Relaxed structures from a DFT study of an ordered monolayer of the carboxylic acid C13H10O2 (R-COOH → RCOO* + H*, R = biphenyl-4-yl, H* on a surface anion) on bare monoclinic ZrO2(-111)

They can include metastable forms, forms that only their symmetry keeps from distorting, and reference structures, such as a clean host or a free molecule. Many lattices were held, and may come from another functional. Learned potentials proposed many of the starting structures, and made any amorphous part.

A slab (26 C, 20 H, 28 O and 12 Zr atoms), relaxed in rev-vdW-DF2 with the first 12 atoms held:
86
Lattice="6.3199 3.705 0 -5.6504 3.705 0 0 0 42" pbc="T T F"
O -3.968 3.232 1
O 5.032 4.147 1.446
O -1.214 4.237 1.537
Zr -2.443 2.347 1.899
O 2.582 4.364 1.927
O 1.8 2.027 2.142
Zr 3.832 2.599 2.155
Zr 0.589 0.353 2.428
Zr 0.657 3.833 2.431
O 0.226 5.848 2.948
O -0.562 2.257 3.149
O -3.377 3.098 3.498
O 3.768 2.96 4.143
O 1.044 3.914 4.526
O 0.243 0.305 4.75
Zr -0.113 5.781 5.085
O -1.399 4.166 5.241
Zr -0.271 2.309 5.315
Zr -3.36 3.559 5.506
O -2.224 1.726 5.588
Zr 2.817 3.851 5.783
O 1.799 1.873 6.059
O 1.664 5.684 6.315
O 4.529 2.939 6.676
O -0.251 2.719 7.384
O -3.015 3.664 7.716
O 2.446 3.728 7.909
Zr 1.466 1.759 8.182
O 0.206 0.161 8.416
Zr 1.996 5.733 8.506
Zr 4.546 3.347 8.726
O 0.012 5.135 8.714
Zr -1.271 3.544 9.02
O -2.303 1.623 9.172
O -2.445 5.446 9.47
O 0.498 2.602 9.873
H -2.731 5.416 10.555
O 1.713 6.042 10.632
H 0.513 2.316 10.804
O 5.264 3.17 10.859
O -1.56 3.529 11.255
C 0.66 6.315 11.322
O -3.039 5.147 11.801
C -2.301 4.142 12.1
H 2.368 4.584 12.47
C 0.699 5.924 12.757
H -0.777 2.195 13.235
C 1.661 4.998 13.194
H 4.664 3.439 13.32
C -2.292 3.7 13.519
C -0.216 6.455 13.676
C -1.428 2.69 13.96
H 1.819 1.394 14.081
C -3.143 4.33 14.439
C 1.712 4.625 14.531
H 2.475 3.916 14.865
C -0.135 6.104 15.021
C -1.39 2.34 15.307
C 0.834 5.191 15.473
H -0.693 1.567 15.643
H -0.859 6.512 15.733
C -3.097 3.979 15.781
C -2.204 2.997 16.246
H 1.254 2.741 16.527
H -3.775 4.452 16.495
C 0.939 4.836 16.904
C 1.177 3.51 17.299
H 4.357 4.267 17.456
H 0.683 6.862 17.621
C -2.126 2.703 17.69
C 0.823 5.815 17.906
C -1.973 1.393 18.166
H -2.274 4.781 18.268
C 1.263 3.164 18.646
C -2.204 3.75 18.625
H 1.402 2.118 18.933
C 0.939 5.476 19.253
C 4.42 4.84 19.534
C 1.148 4.148 19.628
H 4.51 3.809 19.883
C -2.132 3.493 19.992
H 0.888 6.259 20.014
C -1.977 2.184 20.453
H 1.224 3.881 20.685
H -2.175 4.324 20.701
H -1.922 1.98 21.525

A slab (26 C, 20 H, 28 O and 12 Zr atoms), relaxed in rev-vdW-DF2 with the first 12 atoms held:
86
Lattice="6.3199 3.705 0 -5.6504 3.705 0 0 0 42" pbc="T T F"
O -3.968 3.232 1
O 5.032 4.147 1.446
O -1.214 4.237 1.537
Zr -2.443 2.347 1.899
O 2.582 4.364 1.927
O 1.8 2.027 2.142
Zr 3.832 2.599 2.155
Zr 0.589 0.353 2.428
Zr 0.657 3.833 2.431
O 0.226 5.848 2.948
O -0.562 2.257 3.149
O -3.377 3.098 3.498
O 3.774 2.993 4.139
O 1.053 3.917 4.521
O 0.25 0.318 4.753
Zr -0.11 5.776 5.07
O -1.413 4.168 5.181
Zr -0.268 2.319 5.307
Zr -3.371 3.568 5.522
O -2.206 1.725 5.635
Zr 2.798 3.876 5.786
O 1.811 1.888 6.103
O 1.634 5.695 6.335
O 4.5 2.867 6.663
O -0.168 2.926 7.326
O -3 3.593 7.677
O 2.535 3.885 7.921
Zr 1.473 1.788 8.231
O 0.183 0.22 8.317
Zr 4.545 3.321 8.648
Zr 2.056 5.82 8.633
Zr -1.215 3.749 8.899
O 0.124 5.312 8.998
O -2.062 1.736 9.189
O -2.371 5.492 9.208
O 0.419 2.648 9.868
H -1.847 1.577 10.141
H 0.96 3.291 10.396
O -3.964 3.444 10.407
O 2.2 4.457 10.629
O 4.267 3.62 11.017
O -1.827 3.6 11.087
C -3.074 3.502 11.335
C 3.062 3.87 11.38
H 0.131 0.388 12.391
H 0.699 4.485 12.528
C -3.506 3.393 12.746
C 2.607 3.494 12.744
C -4.81 3.721 13.137
C 1.35 3.918 13.199
H -1.261 6.101 13.238
H -1.593 2.629 13.384
C 3.427 2.757 13.607
C -2.609 2.887 13.697
C -5.196 3.556 14.463
C 0.948 3.651 14.5
H 5.752 3.826 14.736
H -0.025 4.025 14.82
C 3.017 2.492 14.909
C -3.018 2.686 15.009
C 1.773 2.944 15.398
C -4.324 3.012 15.428
H -1.968 5.618 15.552
H -2.3 2.264 15.715
H -0.605 3.634 16.603
H 5.307 3.81 16.638
C 1.348 2.7 16.8
C 1.557 6.478 16.826
C 0.089 3.123 17.271
C 0.316 6.948 17.298
H -2.468 5.414 17.417
H 3.324 5.358 17.419
C 2.195 2.058 17.724
C 2.366 5.772 17.739
C -0.3 2.922 18.593
C -0.088 6.734 18.615
H -1.286 3.265 18.92
H 4.594 3.414 18.947
C 1.809 1.859 19.048
C 1.967 5.565 19.057
C 0.559 2.289 19.493
C 0.735 6.044 19.504
H 2.615 5.003 19.734
H -3.158 5.058 19.736
H 0.254 2.126 20.53
H 0.416 5.873 20.536

A slab (26 C, 20 H, 28 O and 12 Zr atoms), relaxed in rev-vdW-DF2 with the first 12 atoms held:
86
Lattice="6.3199 3.705 0 -5.6504 3.705 0 0 0 42" pbc="T T F"
O -3.968 3.232 1
O 5.032 4.147 1.446
O -1.214 4.237 1.537
Zr -2.443 2.347 1.899
O 2.582 4.364 1.927
O 1.8 2.027 2.142
Zr 3.832 2.599 2.155
Zr 0.589 0.353 2.428
Zr 0.657 3.833 2.431
O 0.226 5.848 2.948
O -0.562 2.257 3.149
O -3.377 3.098 3.498
O 3.778 2.998 4.145
O 1.058 3.928 4.522
O 0.242 0.315 4.752
Zr -0.115 5.784 5.091
O -1.417 4.171 5.16
Zr -0.27 2.331 5.305
Zr -3.376 3.579 5.498
O -2.202 1.735 5.656
Zr 2.813 3.859 5.795
O 1.795 1.894 6.074
O 1.648 5.686 6.355
O 4.512 2.862 6.695
O -0.115 3.014 7.326
O -3.034 3.662 7.621
O 2.472 3.826 7.928
Zr 1.517 1.784 8.226
O 0.183 0.177 8.309
Zr 2.145 5.813 8.554
Zr 4.532 3.443 8.724
Zr -1.286 3.625 8.868
O -2.157 1.752 8.969
O -2.294 5.467 9.13
O 0.184 5.305 9.34
O 0.413 2.583 9.845
H 0.446 5.071 10.266
O -3.906 3.541 10.394
H 0.226 2.064 10.648
O 2.231 4.602 10.665
O 4.231 3.579 10.948
O -1.757 3.559 11.059
C -3.005 3.511 11.315
C 3.067 3.939 11.359
H 0.211 0.346 12.506
H 0.697 4.426 12.612
C -3.394 3.387 12.741
C 2.67 3.557 12.747
H -1.131 6.237 13.146
C -4.676 3.701 13.209
H -1.448 2.617 13.261
C 1.412 3.911 13.258
C -2.436 2.89 13.638
C 3.568 2.861 13.568
C -4.977 3.564 14.564
C 1.091 3.642 14.585
C 3.248 2.608 14.896
H 6.001 3.848 14.926
C -2.756 2.717 14.976
H 0.123 3.96 14.982
C 2.02 3.025 15.44
C -4.022 3.069 15.472
H -1.705 5.76 15.529
H -2.026 2.271 15.655
H -0.274 2.127 16.595
H 0.003 5.876 16.627
C -4.308 2.902 16.911
C 1.736 2.85 16.879
C 0.484 2.405 17.33
C 0.767 6.141 17.36
H 3.69 3.537 17.506
H -2.354 3.589 17.544
C 2.72 3.154 17.836
C -3.32 3.192 17.869
C 0.218 2.265 18.691
C 0.514 5.966 18.72
H -0.755 1.887 19.016
H -0.453 5.573 19.043
C -3.576 3.029 19.228
C 2.453 3.023 19.198
C 1.203 2.575 19.63
C 1.502 6.265 19.66
H 3.223 3.29 19.927
H -2.802 3.285 19.958
H 0.998 2.464 20.698
H 1.306 6.126 20.726

A slab (13 C, 10 H, 26 O and 12 Zr atoms), relaxed in rev-vdW-DF2 with the first 12 atoms held:
61
Lattice="6.3199 3.705 0 -5.6504 3.705 0 0 0 42" pbc="T T F"
O -3.968 3.232 1
O 5.032 4.147 1.446
O -1.214 4.237 1.537
Zr -2.443 2.347 1.899
O 2.582 4.364 1.927
O 1.8 2.027 2.142
Zr 3.832 2.599 2.155
Zr 0.589 0.353 2.428
Zr 0.657 3.833 2.431
O 0.226 5.848 2.948
O -0.562 2.257 3.149
O -3.377 3.098 3.498
O 3.77 2.977 4.15
O 1.05 3.914 4.526
O 0.246 0.309 4.749
Zr -0.119 5.78 5.093
O -1.407 4.168 5.209
Zr -0.265 2.308 5.294
Zr -3.368 3.568 5.501
O -2.214 1.729 5.611
Zr 2.821 3.853 5.806
O 1.798 1.885 6.09
O 1.659 5.682 6.322
O 4.517 2.908 6.703
O -0.215 2.826 7.337
O -3.026 3.657 7.658
O 2.464 3.767 7.964
Zr 1.526 1.78 8.234
O 0.192 0.227 8.376
Zr 2.019 5.795 8.523
Zr 4.534 3.33 8.777
O 0.091 5.178 8.816
Zr -1.257 3.586 8.859
O -2.285 1.699 9.21
O -2.379 5.395 9.398
O 0.395 2.618 9.919
O 1.873 6.483 10.615
H 0.899 3.02 10.651
O 5.351 3.378 10.868
C 0.93 7.143 11.197
H -2.882 3.996 12.001
C 0.669 0.7 12.252
C -3.619 4.635 12.49
H -1.345 1.345 12.68
C -0.284 1.524 12.872
C 2.437 2.004 13.275
H 3.504 2.22 13.375
C 0.125 2.583 13.678
C 1.494 2.865 13.868
H 0.32 5.32 13.965
H -0.63 3.208 14.163
C 1.943 4.05 14.631
C 1.219 5.256 14.584
H -5.219 3.615 15.198
C 1.663 6.385 15.271
C 3.126 4.015 15.392
H 3.694 3.084 15.463
C -3.48 2.629 16.021
C 3.569 5.143 16.079
H -3.13 3.516 16.555
H -1.833 1.385 16.669

A slab (13 C, 10 H, 26 O and 12 Zr atoms), relaxed in rev-vdW-DF2 with the first 12 atoms held:
61
Lattice="6.3199 3.705 0 -5.6504 3.705 0 0 0 42" pbc="T T F"
O -3.968 3.232 1
O 5.032 4.147 1.446
O -1.214 4.237 1.537
Zr -2.443 2.347 1.899
O 2.582 4.364 1.927
O 1.8 2.027 2.142
Zr 3.832 2.599 2.155
Zr 0.589 0.353 2.428
Zr 0.657 3.833 2.431
O 0.226 5.848 2.948
O -0.562 2.257 3.149
O -3.377 3.098 3.498
O 3.763 2.951 4.145
O 1.047 3.911 4.526
O 0.246 0.31 4.749
Zr -0.1 5.772 5.057
Zr -0.275 2.307 5.341
O -1.396 4.168 5.253
Zr -3.366 3.564 5.516
O -2.231 1.722 5.593
Zr 2.791 3.856 5.784
O 1.801 1.865 6.099
O 1.646 5.694 6.325
O 4.565 2.957 6.647
O -0.228 2.753 7.389
O -3.049 3.633 7.714
O 2.428 3.735 7.886
Zr 1.497 1.764 8.269
Zr 4.562 3.28 8.616
Zr 2.062 5.719 8.551
O -5.385 3.852 8.7
O 0.104 5.146 8.859
O -2.184 1.562 9.013
Zr -1.283 3.593 8.998
O -2.348 5.481 9.316
O 0.446 2.638 9.978
H 0.234 1.993 10.681
O 2.239 5.783 10.751
O -2.243 3.348 11.006
H 2.942 3.34 11.189
C -2.931 2.297 11.274
C 3.74 3.615 11.886
C 4.011 4.97 12.136
H -1.4 5.278 12.304
C 4.469 2.62 12.532
H 0.651 4.264 12.531
C -1.33 1.606 13.078
H -1.105 2.658 13.265
C -0.214 6.658 13.499
C 0.883 4.404 13.591
C -0.651 0.61 13.77
H 1.862 2.494 13.772
C 0.532 5.609 14.225
C 1.582 3.417 14.285
H 0.104 0.894 14.506
C 1.955 3.614 15.616
C 0.908 5.793 15.568
H 2.515 2.842 16.149
H 0.621 6.711 16.087
C 1.614 4.808 16.256
H 1.892 4.97 17.299

A slab (13 C, 10 H, 26 O and 12 Zr atoms), relaxed in rev-vdW-DF2 with the first 12 atoms held:
61
Lattice="6.3199 3.705 0 -5.6504 3.705 0 0 0 42" pbc="T T F"
O -3.968 3.232 1
O 5.032 4.147 1.446
O -1.214 4.237 1.537
Zr -2.443 2.347 1.899
O 2.582 4.364 1.927
O 1.8 2.027 2.142
Zr 3.832 2.599 2.155
Zr 0.589 0.353 2.428
Zr 0.657 3.833 2.431
O 0.226 5.848 2.948
O -0.562 2.257 3.149
O -3.377 3.098 3.498
O 3.768 2.975 4.15
O 1.05 3.913 4.527
O 0.245 0.308 4.749
Zr -0.119 5.779 5.094
O -1.407 4.168 5.216
Zr -0.266 2.307 5.294
Zr -3.369 3.565 5.502
O -2.217 1.728 5.605
Zr 2.819 3.854 5.807
O 1.797 1.883 6.092
O 1.657 5.681 6.325
O 4.517 2.914 6.701
O -0.225 2.809 7.339
O -3.032 3.649 7.659
O 2.462 3.766 7.963
Zr 1.522 1.776 8.234
O 0.192 0.222 8.4
Zr 2.014 5.793 8.534
Zr 4.525 3.322 8.774
O 0.085 5.171 8.796
Zr -1.262 3.583 8.86
O -2.294 1.698 9.228
O -2.385 5.39 9.395
O 0.402 2.63 9.909
H 0.895 3.032 10.647
O 1.856 6.468 10.658
O 5.314 3.314 10.85
C 0.884 7.112 11.208
H -1.443 1.53 12.215
C 0.546 0.708 12.253
H -3.029 3.866 12.415
C -0.431 1.649 12.612
C -3.792 4.593 12.706
C -0.086 2.77 13.354
C 2.194 1.998 13.477
H -0.85 3.527 13.544
H 3.226 2.112 13.816
C 1.236 2.982 13.798
H 3.727 4.088 14.134
C 1.597 4.212 14.543
C 2.933 4.647 14.635
H -0.433 4.68 15.158
C 0.612 4.996 15.176
C -3.054 2.1 15.335
H -2.005 2.403 15.394
C -4.046 2.872 15.943
C 0.943 6.167 15.856
H 0.155 6.757 16.331
H -3.784 3.787 16.479
